| Crystal | Space group | Case | Theory | Remark | Result |
|---|---|---|---|---|---|
| amorphous oxide with a metal composition of In:Ga:Zn = 5:1:6 | - | In atom (neighbours O at 2.08, 2.12, 2.13, 2.15 and 2.17 Å; nearest metal Zn at 3.02 Å; 4.37 Å from the defect) at an O vacancy holding one H (charge 0; as H on metal; the missing O was bonded to 2 In and 2 Zn; nearest metals In at 1.8 Å, In at 2.0 Å, In at 2.5 Å, Zn at 2.5 Å and Zn at 2.8 Å) | HSE06 on r2SCAN geometries | not checked against measurements; a learned potential made the glass; it may ionize in a larger cell; this method's Ga and In couplings were 30 to 70% too small in two measured radicals; the isotropic part lacks core polarization; this form is never the stable one in HSE06 | A_iso(¹¹⁵In) 56.4 MHz; principal value of A(¹¹⁵In) with the smallest magnitude 52.9 MHz; ¹¹⁵In hyperfine interaction along the principal axis of second-strongest coupling 53.2 MHz; principal ¹¹⁵In hyperfine coupling constant of greatest magnitude 63.1 MHz |
| gas-phase reaction Si(CH3)3(N(C(CH3)(NCH(CH3)2))(CH(CH3)2)) → CH3CH(CH3)NC(CH3)NC(CH3)CH3 + SiH(CH3)3 | - | - | PBE0-D3(BJ) | not checked against measurements | 298 K enthalpy of reaction 130.5 kJ/mol; ΔS_rxn (298 K, 1 bar) 202 J/(mol K) |
| SiMe2(NMe2)2 adsorbed on bare RuAl(110) | - | coverage 1.00 per nm², intact | r2SCAN+rVV10 | - | length of the shortest adsorbate-to-surface N-Ru bond 2.35 Å; largest Si-N bond length change upon adsorption 0.083 Å; largest C-N bond length change upon adsorption 0.044 Å; largest Si-C bond length change upon adsorption 0.012 Å |
| XeF2 on amorphous InGaZnO4 with 6.9 OH/nm² | - | coverage 0.86 per nm², intact | HSE06-D3//r2SCAN+rVV10 | not checked against measurements; one small patch, and a learned potential made the glass; the surface is metastable, as it has a lower form; at best metastable, as a reacted form is lower in r2SCAN+rVV10 | adsorption energy E_ads (negative = exothermic) -0.74 eV |
| RbAu3Ga2 | Pnma | r2SCAN structure, axes b < c < a | LAK | - | specific Sharvin conductance, (001) plane 0.162 ×10¹⁵ S/m²; specific Sharvin conductance, (100) plane 0.207 ×10¹⁵ S/m²; specific Sharvin conductance, (010) plane 0.318 ×10¹⁵ S/m²; specific Sharvin conductance, (110) plane 0.311 ×10¹⁵ S/m²; specific Sharvin conductance, (101) plane 0.175 ×10¹⁵ S/m²; specific Sharvin conductance, (011) plane 0.267 ×10¹⁵ S/m² |
| amorphous oxide with a metal composition of In:Ga:Zn = 2:3:1 | - | O atom (bonded to 1 In and 2 Ga at 1.82 to 2.18 Å), defect-free, quenched sample 2 | r2SCAN with semicore states | such values missed their lab check; a learned potential made the glass | ¹⁷O quadrupole coupling C_Q (eQV_zz/h) 5.11 MHz |
| Ce-substituted Pca2₁ ZrO2, 18.8% of cation sites | - | stress-free, one quasi-random Zr26Ce6O64 cell, uniform polarization reversal with oxygen crossing the cation planes, through Pbcm | PBEsol | not checked against measurements | activation barrier for ferroelectric switching 126.7 meV per formula unit; energy of the polarization-reversed state with respect to the starting state, for a fixed dopant arrangement 1.1 meV per formula unit; ½ΔP on switching, c-axis component 75.8 μC/cm² |
| amorphous oxide with a metal composition of In:Ga:Zn = 4:1:1 | - | O atom (neighbours In at 2.06 Å (which has 4 O), Ga at 2.14 Å (5 O), In at 2.19 Å (5 O), Zn at 2.28 Å (5 O); 2.59 Å from the defect) at an O vacancy (charge +2; the missing O was bonded to 3 In and 1 Ga; nearest metals In at 2.2 Å, In at 2.4 Å, Ga at 2.6 Å, In at 2.8 Å and In at 3.8 Å) | r2SCAN | such values missed their lab check; a learned potential made the glass; the sign means little, as η is near 1 | ¹⁷O quadrupole coupling C_Q (eQV_zz/h) 3.88 MHz; electric-field-gradient (EFG) asymmetry η 0.95 |
| amorphous SiO2 with 4.1 OH per nm² | - | tris(acetylacetonato)ruthenium adsorbed on a full inhibitor layer of acetic acid (bound by AcOH + OH* → C2H3O2* + H2O; 3.4 per nm²), 1.45 nm² cell | transition-state theory on optB88-vdW//r2SCAN+rVV10 | not checked against measurements; crowded by its periodic images; one patch of a glass that a learned potential made; the slab has a lower form; with estimated vibrations | activation energy of non-dissociative desorption at 250 °C (Arrhenius) 1.60 eV; log10 of the rate constant for non-dissociative desorption in s⁻¹ at 150 °C 0.3; log10 of the rate constant for non-dissociative desorption in s⁻¹ at 250 °C 3.9; log10 of the rate constant for non-dissociative desorption in s⁻¹ at 350 °C 6.4 |
| a free-standing (0001) film of 10 cation layers cut from layered hexagonal (P63/mmc) GaN | - | indexed on a 3.3 × 3.3 × 4.7 Å cell, bare | PBEsol on r2SCAN+rVV10 geometries | not checked against measurements | surface energy (mean of both faces) 0.40 J/m2; energy difference ΔE relative to the bulk P63mc wurtzite polymorph 518.1 meV per cation; energy of the crystal that it was cut from relative to the bulk wurtzite (P63mc) phase 470.8 meV per cation; magnitude of the vacuum-level step across the film 0.00 eV |
| Si–Cr pair (neutral atoms, isolated) | - | lowest electronic state found, classical scattering by the repulsive part of the potential, by centre-of-mass energy | scalar-relativistic CCSD(T) | not checked against measurements; less sure, as one determinant describes the pair poorly | momentum-transfer cross section at 300 eV 1.80 Å²; momentum-transfer cross section at 1000 eV 0.825 Å²; momentum-transfer cross section at 3000 eV 0.371 Å² |
| gaseous Si(NHSiMe3) | - | name: (trimethylsilylamido)silicon | B2GP-PLYP-D3(BJ)//ωB97X-D3(BJ) | not checked against measurements | IP_vert 6.40 eV; IP_ad 6.09 eV |
| Mo_2 adsorbed on a 2D h-BN monolayer | - | unreacted with the surface | HSE06+D3(BJ)//r2SCAN+rVV10 | the same calculation in r2SCAN+rVV10 missed its lab check; the flat form isn't level | energy of the heaped or upright form less the flat-lying form 0.19 eV |
| amorphous In-Ga-O with In:Ga = 1:1 | - | O atom (bonded to 3 In and 1 Ga; 3.93 Å from the defect) at an O vacancy holding one H (charge -1; as H on metal; the missing O was bonded to 1 In and 2 Ga; nearest metals Ga at 1.9 Å, Ga at 2.0 Å, In at 2.2 Å, In at 3.1 Å and Ga at 3.2 Å) | LAK on r2SCAN geometries | such values missed their lab check; a learned potential made the glass; it may ionize in a larger cell; metals trap two of the electrons, and in HSE06 such forms are almost never as stable as charge +1 | ¹⁷O quadrupole coupling C_Q (eQV_zz/h) -2.39 MHz |
| the gas-phase reaction GeH3(NHtBu) → GeH3(NH2) + Me2C=CH2 | - | - | ωB97M(2)//PBE0-D3(BJ) | not checked against measurements | ΔH‡_298K for a single step 284.5 kJ/mol |
| monoclinic HfO2 | P21/c | yttrium incorporated on the hafnium sublattice paired with an interstitial hydrogen atom (Y_Hf–H_i), charge 0, C1 symmetry, local vibrational mode: the 2nd highest of 2, a bend or wag of H across its bond to O | PBEsol at r2SCAN's lattice | - | vibrational frequency in the harmonic approximation 880 cm^-1 |